Simulation summary

Compound	Symmetry	System	Functional	Remark	Substitution energy [eV]
W3CrB4	P1	Ga substituting for B (site 4 of 4), 1 in 16	rev-vdW-DF2	doubtful: it includes the strain energy of another functional's geometry	2.5
Nb4AsP3	Cm	Te substituting for As (site 1 of 2), 1 in 4	BEEF-vdW	doubtful: it includes the strain energy of another functional's geometry	1.4
Ba2Nb2O7	Cmc21	Sn substituting for Nb (6-fold site), 1 in 8	GGA-PBEsol	doubtful: it relaxed to a cell whose proportions differ from the given one's by over 8%	6.3
D022 tantalum trialuminide	I4/mmm	iridium incorporated on the tantalum sublattice (Ir_Ta), 1/9 substitution	SevenNet-0 (machine-learned potential)	-	-0.9
cubic silver gold selenide Ag3AuSe2	I4132	bismuth incorporated on the selenium sublattice (Bi_Se), 1/8 substitution	GGA-PBEsol	-	0.9
hexagonal Ti-Sn compound Ti2Sn	P63/mmc	lutetium incorporated on the titanium sublattice (Lu_Ti) (11-fold site), 1/24 substitution	r²SCAN	-	0.5
orthorhombic Mo-Ru compound MoRu5	Amm2	tungsten incorporated on the molybdenum sublattice (W_Mo), 1/6 substitution	r2SCAN+SOC	doubtful: it includes the strain energy of another functional's geometry	0.1
Rb2NaTlF6	Fm-3m	Sn substituting for Tl, 1 in 4	GGA-PBEsol	-	-2.2
antiperovskite La3InO	Pm-3m	Bi substituting for In, 1 in 8	r2SCAN+SOC	doubtful	-0.2
rhombohedral Ba-Pd-Zn compound BaPdZn2	R3m	gallium incorporated on the zinc sublattice (Ga_Zn) (site 2 of 2), 1/16 substitution	LDA	doubtful: it includes the strain energy of another functional's geometry	-0.4
tetragonal Mn-Fe-Sn compound MnFeSn4	I422	chromium incorporated on the manganese sublattice (Cr_Mn), 1/4 substitution	GGA-PBEsol	-	0.3
CdZn3Se3Te	R3m	In substituting for Cd, 1 in 4	r2SCAN+D3(BJ)	-	1.2
monoclinic indium gallium aluminum arsenide InGaAlAs3	C2	tin incorporated on the arsenic sublattice (Sn_As) (next to 1 Al, 1 Ga and 2 In), 1/18 substitution	optB88-vdW	doubtful: it includes the strain energy of another functional's geometry	1.6
hexagonal zirconium nickel carbide Zr4NiC3	P63/mmc	phosphorus incorporated on the carbon sublattice (P_C) (site 1 of 2), 1/18 substitution	GGA-PBEsol	-	0.1
tetragonal copper titanium antimonide CuTi2Sb3	P-4m2	germanium incorporated on the antimony sublattice (Ge_Sb) (5-fold site), 1/12 substitution	vdW-DF2	doubtful: it includes the strain energy of another functional's geometry	0.3
HfWSi	Pnma	Ga substituting for Si, 1 in 8	LDA	doubtful: it includes the strain energy of another functional's geometry	0.9
orthorhombic manganous sulfide (MnS)	Cmc21	antimony incorporated on the sulfur sublattice (Sb_S), 1/16 substitution	r²SCAN	doubtful: it includes the strain energy of another functional's geometry	5.0
monoclinic ordered ZnS0.5Se0.25Te0.25	Pm	phosphorus incorporated on the sulfur sublattice (P_S) (site 1 of 2), 1-in-8 substitution, -2.4% biaxial epitaxial strain on (001), i.e. {10-10} referred to the hexagonal parent cell	GGA-PBEsol	-	1.7
rhombohedral barium gallium nitride Ba6Ga5N	R-3c	cadmium incorporated on the gallium sublattice (Cd_Ga) (4-fold site), 1/10 substitution	r²SCAN	-	0.6
orthorhombic ordered BaCu2Sn0.5Ge1.5	C222	antimony incorporated on the germanium sublattice (Sb_Ge) (4-fold site), 1/9 substitution	PET-OMAD-S (machine-learned potential)	-	-0.4
tetragonal titanium nickel boride Ti2NiB2	P4/mbm	palladium incorporated on the nickel sublattice (Pd_Ni), 1/8 substitution	r2SCAN+rVV10	-	0.2
orthorhombic barium scandium copper telluride BaScCuTe3	Cmcm	sodium incorporated on the barium sublattice (Na_Ba), 1/6 substitution	MACE-MPA-0 (machine-learned potential)	-	1.8
monoclinic strontium calcium gold nitride SrCaAuN	P21/m	lead incorporated on the calcium sublattice (Pb_Ca), 1/8 substitution	BEEF-vdW	doubtful: it includes the strain energy of another functional's geometry	2.0
trigonal Ga2In4AsSb5	P3m1	tin incorporated on the indium sublattice (Sn_In) (site 2 of 4), 1/12 substitution	GGA-PBEsol	doubtful	0.4
EuIrAl4Si2	P4/mmm	Ni substituting for Ir, 1 in 4	HSE	doubtful: it includes the strain energy of another functional's geometry	1.5
monoclinic GaB2P3	Cm	sulfur incorporated on the phosphorus sublattice (S_P) (site 2 of 6), 1/12 substitution	HSE	doubtful: it includes the strain energy of another functional's geometry	1.5
rhombohedral Sn4SbP2	R-3m	aluminum incorporated on the tin sublattice (Al_Sn) (6-fold site), 1/16 substitution	GGA-PBEsol	-	0.0
WNi7	P-6m2	Pt substituting for Ni (site 2 of 3), 1 in 21	r²SCAN	doubtful: it includes the strain energy of another functional's geometry	-0.2
hexagonal dipotassium diselenide (KSe)	P-62m	cesium incorporated on the potassium sublattice (Cs_K) (site 1 of 2), 1/18 substitution	WC	doubtful: it includes the strain energy of another functional's geometry	-0.1
Ti4InGeN2	P-6m2	S substituting for N, 1 in 8	r2SCAN+rVV10	-	2.3
D1a Cu4Ti	-	molybdenum incorporated on the titanium sublattice (Mo_Ti), 1/6 substitution	HSE	-	2.4
orthorhombic ruthenium nickel silicide RuNi3Si8	Fmmm	indium incorporated on the silicon sublattice (In_Si), 1/16 substitution	r2SCAN+SOC	doubtful: it includes the strain energy of another functional's geometry	1.2